In5GaAs2PSb3 (Pm) by DFT (LDA) (remark: doubtful: it includes the strain energy of another functional's geometry) → energy of mixing from In5GaAs3Sb3 and In5GaP3Sb3 in the Pm structure -1.338 meV/atom